Relaxed structures from a DFT study of interstitial Si near the interface of Si4O5N2 on Si(001)

They can include metastable forms and reference structures, such as a clean host or a free molecule. Learned potentials proposed many of the starting structures, and made any amorphous part.

A periodic cell (H12N44O108Si309, charge +1, net moment 1 μB), relaxed in HSE06:
473
Lattice="11.5491 11.5491 0 -11.5491 11.5491 0 -0.5436 -0.5228 28.8671" pbc="T T T"
O -0.636 7.284 0.166
O -0.634 18.828 0.165
O -8.248 11.32 0.349
O 3.299 11.319 0.347
O -11.159 11.353 0.331
O 0.39 11.354 0.331
Si -1.251 11.418 0.523
Si 10.299 11.418 0.524
Si -2.25 3.83 0.575
O 5.147 6.03 0.614
Si -6.608 11.248 0.635
Si 4.94 11.247 0.633
Si -2.249 15.378 0.571
O 5.148 17.579 0.616
Si 2.194 3.563 0.666
Si -6.976 7.538 0.68
Si 4.571 7.538 0.678
Si 2.196 15.113 0.668
Si -6.369 14.838 0.833
Si 5.181 14.838 0.833
Si -2.077 7.446 1.003
Si 2.272 7.585 1.041
Si -2.075 18.993 1.002
Si 2.273 19.134 1.042
Si -9.706 11.352 1.14
Si 1.843 11.352 1.14
Si -1.986 13.337 1.83
Si 9.564 13.336 1.831
O -5.997 8.073 1.866
O 5.553 8.074 1.861
Si 1.794 5.523 2.043
Si -1.995 9.575 1.973
Si 9.556 9.573 1.973
Si 1.796 17.073 2.044
Si -6.068 13.009 2.14
Si 5.482 13.007 2.139
Si -6.084 16.786 2.051
Si 5.465 16.785 2.053
Si -2.17 5.513 2.228
Si -9.708 13.379 2.245
Si 1.842 13.379 2.246
Si -2.167 17.061 2.226
Si -6.017 9.664 2.302
Si 5.533 9.665 2.299
Si 1.814 9.423 2.396
Si 1.815 20.972 2.397
Si -3.969 13.271 3.267
Si 7.58 13.269 3.267
Si -0.192 1.86 3.423
Si -4.157 5.601 3.422
Si -0.15 5.557 3.435
Si -3.933 9.651 3.396
Si 7.617 9.651 3.395
Si -0.193 13.411 3.422
Si -0.149 17.108 3.436
Si -4.156 17.151 3.418
Si 3.647 5.561 3.519
Si -0.213 9.454 3.526
Si 3.648 17.111 3.521
Si -0.212 21.003 3.527
Si -7.85 13.273 3.64
Si 3.7 13.274 3.64
Si 3.688 9.568 3.75
Si -7.862 9.568 3.752
Si -4.053 7.608 4.706
Si 7.498 7.608 4.705
Si -4.055 15.199 4.736
Si 7.495 15.196 4.736
Si -0.197 7.496 4.817
Si 11.363 11.449 4.79
Si -3.971 11.485 4.82
Si -0.189 11.45 4.788
Si 7.582 11.484 4.82
Si -0.195 19.046 4.82
Si -0.173 3.703 4.867
Si 3.696 7.515 4.88
Si -7.851 15.234 4.923
Si 3.699 15.235 4.923
Si -0.174 15.254 4.867
Si 3.697 19.064 4.883
Si -7.909 11.45 5.061
Si 3.641 11.45 5.059
Si -2.147 7.531 6.135
Si -2.145 19.083 6.137
Si -2.14 3.697 6.162
Si 1.745 3.683 6.24
Si 1.733 7.533 6.187
Si -5.909 7.558 6.187
Si 5.64 7.556 6.183
Si -5.892 11.428 6.225
Si -2.077 11.447 6.191
Si 5.659 11.429 6.221
Si 9.475 11.445 6.194
Si -5.905 15.221 6.217
Si 1.745 15.236 6.239
Si 5.645 15.224 6.218
Si -2.141 15.254 6.161
Si 1.734 19.084 6.191
Si -9.884 11.437 6.259
Si 1.664 11.438 6.254
Si -2.137 5.626 7.534
Si -2.112 9.48 7.501
Si 1.705 9.477 7.529
Si 5.619 9.483 7.546
Si 9.444 9.48 7.508
Si -5.902 17.177 7.549
Si -2.133 17.182 7.54
Si 1.708 21.026 7.537
Si 1.722 1.782 7.616
Si -5.901 5.629 7.553
Si 1.742 5.629 7.577
Si -5.932 9.483 7.553
Si -5.926 13.318 7.595
Si -2.106 13.349 7.564
Si 1.72 13.333 7.611
Si 5.628 13.319 7.591
Si 9.453 13.342 7.572
Si 1.744 17.18 7.58
Si -4.017 5.635 8.947
Si -0.204 5.627 8.912
Si 3.698 5.632 8.908
Si -7.901 9.499 8.868
Si -4.011 9.492 8.907
Si -0.2 9.49 8.888
Si 3.648 9.5 8.856
Si 7.537 9.493 8.905
Si -7.871 13.304 8.921
Si -4.018 13.312 8.943
Si -0.197 13.343 8.943
Si 3.68 13.311 8.911
Si 7.536 13.314 8.943
Si -4.019 17.184 8.946
Si -0.198 17.189 8.921
Si 3.698 17.188 8.913
Si -0.193 21.039 8.901
Si -0.188 1.782 8.959
Si -0.197 7.585 10.244
Si 3.657 7.601 10.235
Si -0.174 -0.159 10.309
Si -4.023 3.688 10.273
Si -0.176 3.7 10.29
Si -7.89 7.601 10.251
Si -4.02 7.586 10.278
Si 7.533 7.588 10.275
Si -7.889 11.383 10.282
Si -4.028 11.392 10.316
Si -0.199 11.401 10.281
Si 3.659 11.386 10.265
Si 7.53 11.392 10.313
Si -7.865 15.23 10.257
Si -4.03 15.238 10.271
Si 3.686 15.232 10.253
Si -0.179 15.254 10.284
Si -0.174 19.142 10.268
Si -2.109 3.651 11.615
Si 1.771 3.661 11.628
Si 1.728 7.548 11.604
Si -2.089 7.614 11.624
Si -5.968 7.667 11.604
Si 5.576 7.659 11.595
Si 1.742 11.409 11.631
Si 5.564 11.408 11.646
Si -5.953 15.237 11.623
Si -2.114 15.203 11.606
Si 1.769 15.225 11.618
Si 5.599 15.244 11.618
Si 1.746 19.117 11.648
Si -2.087 19.163 11.623
Si -9.785 11.381 11.682
Si -5.983 11.39 11.658
Si -2.098 11.4 11.676
Si 9.457 11.398 11.679
Si -2.065 5.623 12.837
Si -6.01 5.701 12.837
Si 5.543 5.701 12.839
Si -2.064 17.171 12.832
Si 1.74 5.598 12.944
Si -2.105 1.765 13.049
Si 1.748 9.474 12.976
Si -5.981 13.31 13.009
Si -2.113 13.32 13.04
Si 1.727 13.316 13.028
Si 5.576 13.318 13.007
Si 1.756 17.146 12.955
Si 1.748 1.759 13.051
Si -9.744 9.466 13.076
Si -5.931 9.527 13.109
Si -2.102 9.502 13.071
Si 5.684 9.536 13.084
Si 9.458 9.499 13.071
Si -4.032 5.779 14.028
Si -4.029 17.328 14.028
Si -0.212 5.445 14.249
Si -0.211 17.002 14.24
Si 3.681 5.675 14.28
Si 3.697 17.229 14.296
Si -0.182 1.703 14.428
Si -0.137 9.433 14.398
Si 3.682 9.481 14.371
Si -4.067 13.277 14.374
Si -0.192 13.29 14.417
Si 7.486 13.282 14.38
Si -7.871 13.359 14.422
Si 3.66 13.392 14.386
Si -0.146 20.972 14.398
Si -7.834 9.462 14.522
Si -3.991 9.627 14.512
Si 7.582 9.632 14.532
Si -4.216 3.87 15.279
Si -4.211 15.415 15.273
Si -0.117 7.372 15.535
Si -0.113 18.917 15.528
Si -4.013 7.542 15.577
Si -3.993 19.092 15.579
Si 3.618 3.808 15.727
Si 3.605 15.367 15.737
Si -0.278 3.606 15.818
Si -11.729 11.316 15.807
Si -0.185 11.351 15.787
Si -7.814 11.452 15.813
Si 3.755 11.508 15.82
Si -0.266 15.183 15.823
Si 3.78 7.425 15.919
Si -7.802 7.472 15.865
Si -3.929 11.539 16.053
Si 7.633 11.546 16.06
Si 2.335 9.393 16.356
Si -2.481 15.413 16.746
Si -2.485 3.864 16.752
Si -2.064 7.075 16.777
Si -5.918 15.986 16.784
Si 5.622 15.994 16.785
Si -2.045 18.625 16.779
Si -5.757 6.795 16.943
Si 1.701 18.429 16.922
Si 1.657 6.763 16.957
Si 5.843 6.781 16.962
Si -9.8 11.737 17.022
Si 1.724 11.864 17.029
H -9.825 13.237 17.008
H 1.702 13.367 16.982
Si 1.703 4.289 17.05
Si 1.701 15.927 17.062
Si -5.974 11.511 17.313
Si 5.602 11.504 17.331
N -2.24 5.426 17.422
N -2.253 16.976 17.42
Si -1.87 11.518 17.473
Si 9.69 11.508 17.48
O -3.255 2.757 17.767
O -3.254 14.303 17.758
O -6.192 10.116 18.205
O 5.371 10.109 18.214
O 1.395 19.383 18.227
O 1.401 7.658 18.314
O -5.512 15.49 18.326
O 6.031 15.491 18.328
N -1.782 7.637 18.405
O -2.068 10.231 18.438
O 9.471 10.227 18.447
N -5.905 12.894 18.426
N 5.647 12.89 18.428
N -1.782 19.182 18.413
O -1.304 1.111 18.538
O 1.985 3.686 18.549
O -5.242 6.97 18.494
O 6.317 6.965 18.514
O -1.297 12.664 18.53
O 1.982 15.267 18.547
Si -4.649 14.14 18.597
Si 6.897 14.147 18.602
Si -1.84 6.016 18.959
Si -1.845 17.559 18.957
Si -2.162 8.942 19.412
Si -9.702 11.496 19.362
Si 1.849 11.501 19.36
Si -2.157 20.487 19.422
O -0.407 5.47 19.478
O -0.415 17.001 19.469
O 3.425 8.649 19.581
O -8.125 8.669 19.565
Si -7.119 9.944 19.552
Si 4.429 9.931 19.554
N -7.987 11.448 19.609
N 3.561 11.437 19.598
Si 1.825 8.336 19.722
Si 1.819 19.92 19.686
Si -7.009 12.87 19.795
Si 4.539 12.865 19.794
Si -4.402 7.069 19.882
N 1.05 13.038 19.945
Si -4.392 18.614 19.904
Si -0.679 1.311 20.045
N 1.045 1.482 19.952
Si 1.922 3.03 20.039
N -3.746 8.674 20.009
N 7.808 8.671 20.021
N -10.354 9.987 20.047
N 1.192 9.972 20.014
Si -0.676 12.865 20.038
Si 1.926 14.595 20.027
N -3.057 5.934 20.13
O -4.14 13.856 20.095
O 7.398 13.86 20.102
N -3.054 17.478 20.137
N -8.068 14.066 20.577
N 3.482 14.066 20.566
O -1.165 9.023 20.74
O 1.364 18.652 20.677
O -1.162 20.572 20.749
Si 0.444 5.704 20.846
O 1.362 7.107 20.755
O -6.132 9.711 20.807
O 5.415 9.704 20.809
O -3.987 11.245 20.825
O 7.554 11.245 20.821
Si 0.449 17.258 20.824
O -1.403 2.478 20.909
H -5.407 6.846 20.924
H 6.145 6.843 20.939
O -0.923 11.528 20.894
O 10.616 11.528 20.908
O -1.398 14.028 20.908
O 1.322 4.292 20.968
O 1.328 15.848 20.968
Si -4.532 9.742 21.075
Si 7.017 9.742 21.08
Si -0.085 10.18 21.164
Si -4.5 12.734 21.232
Si 7.043 12.733 21.235
Si -0.087 21.734 21.181
N -6.178 12.713 21.337
N 5.363 12.704 21.337
Si -2.539 5.647 21.741
Si -2.526 17.2 21.745
N -0.807 5.871 22.045
N -0.793 17.432 22.038
H -8.634 12.055 22.088
H 2.901 12.063 22.079
Si -7.664 13.152 22.078
Si 3.878 13.155 22.074
O -2.918 4.15 22.214
O -2.905 15.704 22.219
Si -2.3 2.666 22.273
Si -2.293 14.217 22.272
O -3.56 13.213 22.453
O 7.983 13.208 22.456
O -3.471 6.685 22.561
O -4.24 9.257 22.602
O 7.307 9.262 22.608
O 0.57 10.357 22.645
O -3.46 18.243 22.56
O -10.995 10.363 22.668
Si -4.335 7.809 23.325
Si 7.219 7.812 23.327
O -5.922 7.431 23.376
O 5.634 7.428 23.375
O -1.393 2.437 23.578
O -7.592 13.586 23.646
O 3.953 13.586 23.642
O -1.387 13.988 23.578
Si -0.601 6.162 23.735
H 1.238 16.271 23.745
Si -0.592 17.719 23.73
H 1.222 4.706 23.752
O -0.759 7.742 24.093
Si 1.012 10.88 24.148
O -0.752 19.299 24.091
Si -10.54 10.886 24.164
N 0.845 5.454 24.318
O 3.229 8.082 24.345
N 0.851 17.008 24.317
H -4.477 4.372 24.358
O -8.324 8.085 24.352
O -9.041 11.494 24.369
O 2.509 11.493 24.362
H -4.474 15.921 24.354
O -1.915 17.094 24.45
O -1.922 5.537 24.456
O 0.042 0.543 24.614
O 0.039 12.082 24.595
Si -6.844 7.511 24.703
Si 4.708 7.508 24.701
N -3.731 7.749 24.926
Si -7.965 12.589 24.919
Si 3.583 12.588 24.916
Si -1.06 13.202 24.947
N -3.727 19.299 24.927
Si -1.066 1.658 24.952
N 0.881 9.478 25.116
N 0.88 21.033 25.131
N -4.443 4.953 25.182
N -4.439 16.502 25.179
Si -3.175 6.091 25.323
Si -3.17 17.64 25.321
O -6.942 6.029 25.387
O 4.61 6.026 25.384
Si -0.641 8.753 25.361
O -6.641 11.81 25.429
O 4.907 11.809 25.425
Si -0.64 20.304 25.364
Si 2.195 8.491 25.545
O -1.763 9.904 25.469
O 9.785 9.905 25.47
Si -9.355 8.493 25.555
O -2.33 12.459 25.619
O 9.213 12.46 25.621
N -6.179 8.619 25.838
N 5.371 8.617 25.837
O -0.539 2.768 25.989
Si 1.34 5.541 25.97
Si -4.498 8.833 26.046
Si 7.051 8.832 26.047
N -4.281 10.554 26.042
N 7.267 10.553 26.043
O -0.523 14.306 25.986
Si 1.342 17.09 25.97
O -8.506 13.508 26.133
O 3.042 13.507 26.13
Si -5.814 5.147 26.182
O 1.803 7.067 26.213
Si -5.811 16.695 26.179
O 1.803 18.617 26.22
Si -2.651 11.011 26.269
Si 8.896 11.011 26.27
O 2.47 4.466 26.395
O 2.47 16.013 26.395
O -0.649 7.91 26.734
O -8.597 9.363 26.672
O 2.95 9.363 26.663
Si -5.628 11.465 26.665
Si 5.918 11.464 26.663
O -0.653 19.455 26.733
N -6.453 15.227 26.808
N 5.095 15.227 26.809
N -2.677 6.169 26.943
N -2.676 17.713 26.942
N -0.004 5.246 27.012
Si -8.147 14.841 27.019
Si 3.402 14.839 27.019
N -0.004 16.791 27.008
Si -7.102 9.097 27.191
Si 4.444 9.096 27.187
O -5.082 12.847 27.312
O 6.463 12.846 27.31
Si -0.404 3.608 27.355
O -5.248 6.03 27.432
Si -1.088 6.509 27.431
Si -0.402 15.151 27.351
O -5.248 17.579 27.429
Si -1.088 18.053 27.429
O -4.099 8.381 27.559
O 7.451 8.379 27.559
Si -3.918 6.799 27.95
N -6.461 10.538 27.894
N 5.085 10.537 27.89
O -2.33 11.014 27.861
O 9.218 11.014 27.862
Si -5.483 14.299 27.941
Si 6.066 14.299 27.941
Si -3.917 18.346 27.948
O 0.705 2.839 28.229
O 4.366 7.897 28.249
O 0.704 14.388 28.233
O -1.68 3.583 28.311
O -7.176 7.898 28.253
O -1.685 15.121 28.298
O -4.131 3.422 28.51
H 1.214 7.293 28.55
O -4.134 14.976 28.513
H 1.213 18.842 28.551
N -8.368 14.543 28.733
N 3.181 14.542 28.733

A periodic cell (H12N44O108Si309), relaxed in HSE06:
473
Lattice="11.5491 11.5491 0 -11.5491 11.5491 0 -0.5436 -0.5228 28.8671" pbc="T T T"
O -0.632 7.28 0.153
O -0.639 18.803 0.169
O 3.299 11.327 0.341
O -11.16 11.362 0.336
O 0.393 11.362 0.331
O -8.245 11.328 0.359
Si -1.248 11.426 0.518
Si 10.297 11.41 0.54
Si -2.25 3.827 0.576
O 5.162 6.034 0.628
Si 4.939 11.248 0.627
Si -2.247 15.376 0.575
O 5.148 17.571 0.622
Si 2.192 3.582 0.701
Si -6.981 7.528 0.693
Si 4.575 7.538 0.685
Si -6.609 11.23 0.672
Si 2.206 15.113 0.667
Si 5.186 14.838 0.825
Si -6.363 14.845 0.866
Si -2.072 7.442 0.995
Si 2.274 7.59 1.042
Si -2.079 18.988 1.003
Si 2.268 19.138 1.043
Si -9.706 11.361 1.146
Si 1.846 11.36 1.139
Si -1.986 13.341 1.831
Si 9.562 13.339 1.834
O -6.011 8.064 1.886
O 5.549 8.081 1.871
Si -1.999 9.577 1.96
Si 9.556 9.569 1.978
Si 1.796 17.075 2.04
Si 1.786 5.54 2.058
Si 5.482 13.01 2.133
Si -6.075 16.797 2.071
Si 5.465 16.779 2.06
Si -2.172 5.515 2.227
Si -6.069 13.007 2.158
Si 1.846 13.387 2.245
Si -2.169 17.06 2.23
Si 1.837 1.839 2.256
Si -6.03 9.653 2.331
Si 5.53 9.674 2.299
Si 1.814 9.431 2.392
Si 1.813 20.979 2.397
Si -3.968 13.283 3.273
Si 7.577 13.283 3.265
Si -0.197 1.875 3.426
Si -4.158 5.611 3.421
Si -0.158 5.572 3.442
Si -3.933 9.658 3.394
Si 7.615 9.662 3.393
Si -0.191 13.425 3.418
Si -0.148 17.115 3.433
Si -4.151 17.162 3.43
Si 3.644 5.576 3.525
Si -0.217 9.468 3.517
Si 3.643 17.117 3.521
Si -0.212 21.012 3.53
Si -7.856 13.289 3.649
Si 3.703 13.287 3.636
Si 3.684 9.583 3.748
Si -7.877 9.574 3.768
Si -4.056 7.62 4.704
Si 7.499 7.624 4.706
Si -4.054 15.211 4.744
Si 7.491 15.211 4.739
Si -0.204 7.515 4.816
Si -3.972 11.496 4.816
Si -0.191 11.465 4.779
Si 7.579 11.499 4.815
Si 11.359 11.464 4.785
Si -0.195 19.054 4.817
Si -0.179 3.72 4.872
Si 3.694 3.704 4.929
Si 3.692 7.532 4.879
Si 3.692 15.246 4.924
Si -0.174 15.266 4.867
Si 3.686 19.069 4.886
Si -7.923 11.467 5.061
Si 3.636 11.466 5.053
Si -2.152 7.554 6.133
Si -2.144 19.099 6.133
Si -2.146 3.722 6.167
Si 1.739 3.704 6.243
Si -5.916 7.575 6.179
Si 1.727 7.558 6.183
Si 5.637 7.575 6.177
Si 5.654 11.448 6.211
Si -5.902 11.453 6.209
Si -2.077 11.467 6.184
Si 1.66 11.463 6.246
Si 9.474 11.468 6.184
Si -5.908 15.245 6.219
Si 5.637 15.244 6.216
Si -2.137 15.269 6.166
Si 1.741 15.253 6.244
Si 1.727 19.095 6.194
Si -9.894 11.455 6.26
Si -5.916 5.652 7.549
Si -2.148 5.657 7.538
Si 5.649 5.654 7.549
Si -5.952 9.512 7.526
Si -2.117 9.505 7.494
Si 1.701 9.505 7.52
Si 5.614 9.505 7.531
Si 9.448 9.505 7.49
Si -2.13 17.202 7.539
Si 1.699 21.042 7.532
Si 1.713 1.802 7.614
Si 1.736 5.656 7.574
Si -5.932 13.339 7.586
Si 5.614 13.336 7.583
Si -2.1 13.362 7.566
Si 1.714 13.352 7.613
Si 9.445 13.364 7.565
Si 1.737 17.197 7.588
Si 3.646 9.536 8.842
Si -4.038 5.672 8.942
Si -0.21 5.668 8.911
Si 3.695 5.666 8.9
Si -7.909 9.519 8.857
Si -4.037 9.539 8.869
Si -0.202 9.527 8.879
Si 7.54 9.523 8.871
Si -7.876 13.325 8.912
Si -4.021 13.339 8.928
Si 3.673 13.333 8.914
Si 7.523 13.335 8.926
Si -4.013 17.216 8.942
Si -0.202 17.211 8.932
Si 3.69 17.215 8.922
Si -0.2 21.057 8.895
Si -0.198 1.805 8.952
Si -0.195 13.359 8.954
Si -4.05 3.713 10.248
Si 3.684 3.708 10.238
Si -0.195 7.635 10.24
Si 3.663 7.643 10.218
Si 7.557 7.636 10.25
Si -4.078 7.653 10.239
Si -0.188 -0.139 10.297
Si -0.19 3.732 10.271
Si -7.908 7.635 10.258
Si -7.894 11.4 10.269
Si -4.041 11.421 10.296
Si -0.19 11.42 10.3
Si 3.653 11.412 10.269
Si 7.507 11.409 10.286
Si -4.025 15.262 10.255
Si -0.183 15.275 10.292
Si 3.677 15.256 10.256
Si -0.178 19.17 10.277
Si -2.146 7.713 11.542
Si 5.606 7.734 11.543
Si -2.136 3.686 11.575
Si 1.763 3.703 11.596
Si 1.741 7.619 11.597
Si -5.999 7.719 11.621
Si -5.989 11.412 11.646
Si 5.562 11.427 11.64
Si 9.428 11.403 11.644
Si -2.121 15.232 11.61
Si 1.764 15.246 11.629
Si -5.947 15.269 11.597
Si 5.591 15.272 11.621
Si -2.084 19.202 11.637
Si -9.793 11.396 11.66
Si -2.117 11.445 11.66
Si 1.753 11.417 11.664
Si 1.735 19.154 11.668
Si -2.156 5.72 12.697
Si 5.59 5.768 12.746
Si -6.031 5.739 12.834
Si -2.067 17.201 12.835
Si 1.765 5.654 12.889
Si -2.152 1.774 12.983
Si 1.742 1.785 12.995
Si 1.787 9.501 13.047
Si -2.15 9.555 13.046
Si -5.975 13.335 12.98
Si 1.739 13.339 13.04
Si 5.56 13.341 13.003
Si -2.122 13.351 13.046
Si 1.749 17.173 12.961
Si -9.762 9.512 13.101
Si 9.456 9.541 13.092
Si -5.973 9.582 13.147
Si 5.625 9.564 13.082
Si -0.294 5.598 14.032
Si -4.047 5.821 14.007
Si -4.036 17.352 14.019
Si 3.758 5.77 14.171
Si -0.218 17.034 14.245
Si -0.219 1.711 14.312
Si -0.191 9.493 14.34
Si 3.687 17.266 14.303
Si -4.083 13.299 14.379
Si -0.193 13.301 14.416
Si 7.477 13.295 14.368
Si -7.878 13.4 14.361
Si 3.665 13.396 14.414
Si -0.15 21.05 14.449
Si 3.713 9.503 14.476
Si 7.552 9.647 14.511
Si -4.02 9.659 14.53
Si -7.882 9.554 14.589
Si -4.249 3.897 15.241
Si -4.258 15.439 15.268
Si -0.418 3.73 15.437
Si -0.181 7.44 15.439
Si 3.657 3.896 15.537
Si -0.13 18.956 15.536
Si -4.021 7.562 15.585
Si 7.529 7.56 15.579
Si 3.591 15.388 15.727
Si 3.769 7.513 15.797
Si -0.21 11.358 15.777
Si 3.729 11.476 15.782
Si -0.293 15.194 15.818
Si -0.174 -0.108 15.858
Si -7.82 7.511 15.876
Si -7.891 11.599 15.881
Si -3.974 11.57 16.082
Si 7.625 11.552 16.055
Si 1.591 4.58 16.377
Si -2.495 3.881 16.676
Si -2.524 15.409 16.736
Si 1.677 6.973 16.761
Si -2.055 7.075 16.76
Si -5.968 16.007 16.787
Si 5.611 16.004 16.771
Si -2.069 18.625 16.775
Si -5.771 6.805 16.935
Si 5.782 6.805 16.934
Si 1.685 18.436 16.922
Si 1.737 11.742 16.981
H 1.723 13.241 17.002
Si 1.682 15.934 17.046
Si -9.854 12.027 17.138
Si 5.573 11.517 17.281
N -2.209 5.414 17.39
Si -6.033 11.57 17.366
N -2.273 16.969 17.409
Si -1.887 11.512 17.462
Si 9.675 11.519 17.531
O -3.219 2.747 17.712
Si 1.398 2.808 17.722
O -3.303 14.308 17.757
O 1.412 7.764 18.177
O -6.258 10.132 18.191
O 5.368 10.115 18.171
O 1.391 19.371 18.245
H 0.032 2.903 18.3
O -5.555 15.487 18.325
O 6.075 15.49 18.297
N -1.729 7.607 18.393
O -2.042 10.201 18.408
O 9.481 10.182 18.429
N 5.652 12.898 18.394
N -1.786 19.158 18.414
O -5.237 6.957 18.486
O 6.291 6.977 18.49
O -1.328 12.656 18.532
O 1.971 15.265 18.526
N -5.938 12.893 18.55
Si -4.681 14.15 18.632
Si 6.929 14.133 18.558
O -1.328 1.036 18.678
O 2.5 3.171 18.894
Si -1.8 5.98 18.933
Si -1.86 17.537 18.947
Si 1.857 11.475 19.312
Si -2.123 8.916 19.388
Si -2.155 20.46 19.424
O -0.386 5.4 19.473
O 3.433 8.652 19.504
Si 4.436 9.933 19.512
Si -9.7 11.476 19.468
O -0.434 16.975 19.468
Si 1.832 8.329 19.631
O -8.13 8.649 19.602
Si -7.122 9.923 19.574
N 3.57 11.439 19.57
N -7.987 11.419 19.722
Si 1.812 19.894 19.706
Si 4.542 12.869 19.756
Si -4.375 7.04 19.859
N 1.065 13.016 19.9
Si -4.412 18.604 19.876
N -3.707 8.637 19.98
N 7.804 8.654 20.016
N 1.211 9.954 19.998
Si -6.987 12.82 19.98
Si -0.653 12.849 20.014
Si 1.923 14.577 19.998
N -3.025 5.909 20.106
N -10.37 9.952 20.079
O 7.436 13.825 20.056
O -4.11 13.864 20.115
N -3.074 17.459 20.126
Si -0.693 1.246 20.177
N 1.045 1.369 20.226
Si 2.027 2.854 20.409
N 3.483 14.064 20.541
O 1.388 7.062 20.639
O -1.143 9.011 20.728
O -3.884 11.202 20.75
O 1.358 18.618 20.686
Si 0.474 5.665 20.823
O -6.078 9.681 20.778
O 5.411 9.697 20.777
O 7.557 11.229 20.834
Si 0.437 17.228 20.818
O -1.163 20.517 20.759
H -5.369 6.815 20.911
H 6.133 6.831 20.92
O -0.891 11.519 20.886
O -1.333 14.033 20.893
O -1.4 2.446 20.999
O 1.352 4.251 21.039
Si -4.477 9.721 21.035
O 10.552 11.457 21.021
N -8.019 13.88 21.005
O 1.318 15.82 20.955
Si 7.009 9.726 21.069
Si -0.058 10.166 21.146
Si -4.378 12.681 21.218
Si 7.046 12.727 21.207
Si -0.102 21.681 21.224
N 5.368 12.711 21.299
N -6.03 12.599 21.44
Si -2.517 5.645 21.723
Si -2.54 17.175 21.731
N -0.779 5.862 22.028
Si 3.883 13.149 22.041
N -0.805 17.411 22.035
H 2.91 12.054 22.054
O -2.924 4.164 22.224
O -2.89 15.671 22.207
Si -2.336 2.67 22.319
Si -7.463 12.912 22.33
Si -2.219 14.207 22.26
H -8.206 11.652 22.378
O -3.423 13.135 22.433
O -3.445 6.692 22.544
O 7.937 13.224 22.457
O 7.286 9.232 22.598
O -4.2 9.257 22.575
O 0.588 10.337 22.636
O -3.474 18.204 22.563
O -10.972 10.303 22.702
Si -4.312 7.815 23.309
Si 7.208 7.782 23.318
O 5.623 7.394 23.377
O -5.905 7.453 23.376
O 3.961 13.572 23.616
O -1.317 14.012 23.576
O -1.467 2.456 23.651
H 1.308 4.777 23.714
Si -0.585 6.156 23.719
H 1.243 16.272 23.74
Si -0.603 17.702 23.726
O -7.5 13.49 23.839
O -0.751 7.739 24.07
Si 1.027 10.862 24.135
O -0.763 19.282 24.096
Si -10.57 10.858 24.201
H -4.478 4.388 24.328
N 0.855 5.447 24.319
O 3.225 8.057 24.348
O 2.522 11.477 24.349
N 0.844 17 24.316
O -1.904 5.536 24.448
O -8.316 8.09 24.37
H -4.487 15.904 24.356
O -9.099 11.488 24.495
O -1.919 17.074 24.455
O -0.019 0.511 24.587
O 0.055 12.062 24.588
Si -6.831 7.516 24.704
Si 4.703 7.483 24.704
N -3.713 7.748 24.915
Si 3.593 12.58 24.893
Si -1.035 13.192 24.936
N -3.736 19.276 24.922
Si -1.092 1.64 24.984
N 0.889 9.463 25.11
Si -7.983 12.517 25.075
N -4.434 4.95 25.165
N -4.446 16.477 25.185
N 0.868 21.008 25.173
Si -3.163 6.086 25.309
Si -0.635 8.742 25.344
Si -3.178 17.619 25.321
O -6.93 6.025 25.371
O 4.603 6.003 25.392
O 4.915 11.802 25.412
Si -0.651 20.275 25.379
Si 2.196 8.473 25.549
O -1.753 9.896 25.463
O 9.777 9.88 25.489
Si -9.35 8.482 25.579
O -6.68 11.698 25.55
O -2.321 12.451 25.585
O 9.198 12.443 25.671
N 5.365 8.598 25.835
N -6.162 8.606 25.854
O -0.518 2.723 26.023
Si 1.349 5.525 25.971
Si -4.481 8.821 26.046
Si 7.045 8.812 26.041
N 7.26 10.533 26.044
O -0.509 14.278 25.998
Si 1.339 17.077 25.968
N -4.265 10.543 26.064
O 3.054 13.5 26.11
Si -5.805 5.14 26.167
O 1.816 7.05 26.228
Si -5.816 16.673 26.188
O 1.809 18.599 26.23
Si -2.635 11.011 26.259
Si 8.887 10.984 26.292
O -8.517 13.456 26.269
O 2.472 4.44 26.397
O 2.472 16.001 26.384
O -0.646 7.89 26.712
O -8.582 9.346 26.697
O 2.95 9.351 26.663
Si -5.606 11.423 26.739
Si 5.916 11.454 26.656
O -0.66 19.426 26.744
N -6.457 15.21 26.829
N 5.102 15.22 26.795
N -2.672 6.15 26.932
N -2.684 17.691 26.943
N 0 5.231 27.005
Si 3.409 14.83 27.004
N -0.004 16.771 27.009
Si -8.15 14.837 27.07
Si -7.085 9.074 27.213
Si 4.443 9.086 27.187
O 6.46 12.835 27.306
Si -0.392 3.595 27.369
O -5.241 6.015 27.423
Si -1.084 6.495 27.419
O -5.082 12.826 27.354
Si -0.397 15.132 27.356
O -5.252 17.565 27.432
Si -1.095 18.024 27.434
O -4.078 8.363 27.555
O 7.449 8.362 27.553
O -2.308 11.036 27.85
Si -3.91 6.78 27.942
N 5.081 10.53 27.884
O 9.202 10.977 27.883
Si 6.072 14.294 27.931
Si -3.921 18.331 27.949
N -6.426 10.487 27.958
Si -5.486 14.288 27.966
O 0.707 14.374 28.241
O 0.719 2.848 28.253
O -1.67 3.582 28.322
O -7.166 7.863 28.258
O 4.371 7.892 28.254
O -1.684 15.11 28.299
O -4.121 3.413 28.496
H 1.215 7.293 28.55
O -4.133 14.973 28.517
H 1.21 18.848 28.552
N 3.188 14.54 28.722
N -8.365 14.58 28.786
